First-principles data

[r2SCAN meta-GGA] Zn2SnSiAs4 (space group I-4): band edge's slope at 300 K (valence edge at a fixed lattice) = 0.13 meV/K, band edge's zero point shift (valence edge at a fixed lattice) = 19 meV, band edge's shift at 300 K (valence edge at a fixed lattice) = 47 meV
[r2SCAN meta-GGA] ordered Hg₀.₂₅Cd₀.₇₅Te (space group P4̄m2, tetragonal): band edge's slope at 300 K (conduction edge at a fixed lattice) = 0.00 meV/K, band edge's zero point shift (conduction edge at a fixed lattice) = -9 meV, band edge's shift at 300 K (conduction edge at a fixed lattice) = -7 meV
[r2SCAN meta-GGA] CuAu-ordered CuInS2 (space group P-4m2): band edge's slope at 300 K (valence edge at a fixed lattice) = -0.02 meV/K, band edge's zero point shift (valence edge at a fixed lattice) = 14 meV, band edge's shift at 300 K (valence edge at a fixed lattice) = 6 meV
[r2SCAN meta-GGA] ordered Mg₀.₅Cd₀.₅Te (space group Pmn2₁, orthorhombic): band edge's slope at 300 K (valence edge at a fixed lattice) = 0.26 meV/K, band edge's zero point shift (valence edge at a fixed lattice) = 34 meV, band edge's shift at 300 K (valence edge at a fixed lattice) = 97 meV
[r2SCAN meta-GGA] La₃CuSnSe₇ (space group P6₃, hexagonal): band edge's slope at 300 K (valence edge at a fixed lattice) = 0.25 meV/K, band edge's zero point shift (valence edge at a fixed lattice) = 45 meV, band edge's shift at 300 K (valence edge at a fixed lattice) = 97 meV
[r2SCAN meta-GGA] SrTaF₇ (space group P2₁/m, monoclinic): band edge's slope at 300 K (valence edge at a fixed lattice) = 1.29 meV/K, band edge's zero point shift (valence edge at a fixed lattice) = 504 meV, band edge's shift at 300 K (valence edge at a fixed lattice) = 744 meV
[r2SCAN meta-GGA] Sn₂OF₅ (space group C2/m, monoclinic): band edge's slope at 300 K (valence edge at a fixed lattice) = 1.25 meV/K, band edge's zero point shift (valence edge at a fixed lattice) = 451 meV, band edge's shift at 300 K (valence edge at a fixed lattice) = 699 meV
[r2SCAN meta-GGA] Cs3MgH5 (space group I4/mcm): band edge's slope at 300 K (conduction edge at a fixed lattice) = -0.36 meV/K, band edge's zero point shift (conduction edge at a fixed lattice) = -217 meV, band edge's shift at 300 K (conduction edge at a fixed lattice) = -288 meV
[r2SCAN meta-GGA] zinc-blende CdSe (space group F-43m): band edge's slope at 300 K (conduction edge at a fixed lattice) = -0.13 meV/K, band edge's zero point shift (conduction edge at a fixed lattice) = -18 meV, band edge's shift at 300 K (conduction edge at a fixed lattice) = -51 meV
[r2SCAN meta-GGA] kyawthuite (BiSbO₄) (space group C2/c, monoclinic): band edge's slope at 300 K (valence edge at a fixed lattice) = 0.44 meV/K, band edge's zero point shift (valence edge at a fixed lattice) = 242 meV, band edge's shift at 300 K (valence edge at a fixed lattice) = 321 meV
[r2SCAN meta-GGA] ordered W₀.₇₅Mo₀.₂₅S₂ (space group P6̄m2, hexagonal): band edge's slope at 300 K (valence edge at a fixed lattice) = -0.01 meV/K, band edge's zero point shift (valence edge at a fixed lattice) = 1 meV, band edge's shift at 300 K (valence edge at a fixed lattice) = -1 meV
[r2SCAN meta-GGA] Sc₆WO₁₂ (space group R3̄, rhombohedral): band edge's slope at 300 K (conduction edge at a fixed lattice) = -0.35 meV/K, band edge's zero point shift (conduction edge at a fixed lattice) = -504 meV, band edge's shift at 300 K (conduction edge at a fixed lattice) = -561 meV
[r2SCAN meta-GGA] half-Heusler TiRhSb (space group F-43m): band edge's slope at 300 K (valence edge at a fixed lattice) = 0.11 meV/K, band edge's zero point shift (valence edge at a fixed lattice) = 22 meV, band edge's shift at 300 K (valence edge at a fixed lattice) = 43 meV
[r2SCAN meta-GGA] ordered Cd₀.₂₅Zn₀.₇₅Se (space group Amm2, orthorhombic): band edge's slope at 300 K (conduction edge at a fixed lattice) = -0.14 meV/K, band edge's zero point shift (conduction edge at a fixed lattice) = -23 meV, band edge's shift at 300 K (conduction edge at a fixed lattice) = -56 meV
[r2SCAN meta-GGA] Na₂PdC₂ (space group P3̄m1, trigonal): band edge's slope at 300 K (valence edge at a fixed lattice) = 0.27 meV/K, band edge's zero point shift (valence edge at a fixed lattice) = 70 meV, band edge's shift at 300 K (valence edge at a fixed lattice) = 126 meV
[r2SCAN meta-GGA] ordered Cd₀.₇₅Zn₀.₂₅Te (space group I4̄2m, tetragonal): band edge's slope at 300 K (valence edge at a fixed lattice) = 0.15 meV/K, band edge's zero point shift (valence edge at a fixed lattice) = 20 meV, band edge's shift at 300 K (valence edge at a fixed lattice) = 54 meV